First-principles data

a 4-layer stack of WSi2N4 in AbBcBbA BcCaCcB CaAbAaC BcCaCcB stacking, sites lettered from the bottom, anions in capitals | optB86b-vdW (remark: not checked against measurements) | V_2 − V_1 (mean electrostatic potential at each layer's atoms, layers numbered from the bottom): 142.2 mV | V_3 − V_2 (mean electrostatic potential at each layer's atoms, layers numbered from the bottom): 137.9 mV | V_4 − V_3 (mean electrostatic potential at each layer's atoms, layers numbered from the bottom): -138.9 mV